Within vdW-DF-cx, MgHf3N4 (Pm-3m) is found to have a Hill-averaged Poisson ratio of 0.208, a longitudinal wave speed cL in a polycrystal of 6.619 km s⁻¹, an aggregate shear-wave velocity VS of 4.017 km s⁻¹ and a Debye temperature (elastic) of 588.7 K.
Cs2PtBr6 (Fm-3m) (on the lattice of Cs2NpBr6) was studied in r2SCAN, where its Hill-averaged Poisson ratio equals 0.192, its longitudinal wave speed cL in a polycrystal equals 1.578 km s⁻¹, its aggregate shear-wave velocity VS equals 0.975 km s⁻¹ and its Debye temperature (elastic) equals 94.58 K.
Within r2SCAN, TiPtPb (F-43m) is found to have a Hill-averaged Poisson ratio of 0.344, a longitudinal wave speed cL in a polycrystal of 4.071 km s⁻¹, an aggregate shear-wave velocity VS of 1.983 km s⁻¹ and a Debye temperature (elastic) of 241.1 K.
Ba2SrMoO6 (Fm-3m) was studied in r2SCAN, where its Hill-averaged Poisson ratio equals 0.339.
Ti3HfO (Pm-3m) was studied in LDA, where its Hill-averaged Poisson ratio equals 0.286, its longitudinal wave speed cL in a polycrystal equals 5.931 km s⁻¹, its aggregate shear-wave velocity VS equals 3.248 km s⁻¹ and its Debye temperature (elastic) equals 445.6 K.
Rb2LiNF6 (Fm-3m) was studied in LDA, where its Hill-averaged Poisson ratio equals 0.304.
La6YSe8 (Fm-3m) was studied in PBEsol, where its Hill-averaged Poisson ratio equals 0.276, its longitudinal wave speed cL in a polycrystal equals 4.319 km s⁻¹, its aggregate shear-wave velocity VS equals 2.401 km s⁻¹ and its Debye temperature (elastic) equals 260.3 K.
Cr2FeGaN (P4/mmm) was studied in PBEsol, where its Hill-averaged Poisson ratio equals 0.277, its longitudinal wave speed cL in a polycrystal equals 7.407 km s⁻¹, its aggregate shear-wave velocity VS equals 4.116 km s⁻¹ and its Debye temperature (elastic) equals 621.3 K.
Within r2SCAN, Cd3SbBr3 (Pm-3m) is found to have a Hill-averaged Poisson ratio of 0.310, a longitudinal wave speed cL in a polycrystal of 3.547 km s⁻¹, an aggregate shear-wave velocity VS of 1.862 km s⁻¹ and a Debye temperature (elastic) of 202.9 K.
Within PBEsol, HfNi4Li (F-43m) is found to have a Hill-averaged Poisson ratio of 0.292, a longitudinal wave speed cL in a polycrystal of 5.442 km s⁻¹, an aggregate shear-wave velocity VS of 2.949 km s⁻¹ and a Debye temperature (elastic) of 424.1 K.
Within LDA, Ba4Pd (Pm-3m) is found to have a Hill-averaged Poisson ratio of 0.323, a longitudinal wave speed cL in a polycrystal of 2.505 km s⁻¹, an aggregate shear-wave velocity VS of 1.282 km s⁻¹ and a Debye temperature (elastic) of 121.0 K.
Within r2SCAN, Sc3InO (Pm-3m) is found to have a Hill-averaged Poisson ratio of 0.241, a longitudinal wave speed cL in a polycrystal of 6.204 km s⁻¹, an aggregate shear-wave velocity VS of 3.624 km s⁻¹ and a Debye temperature (elastic) of 460.4 K.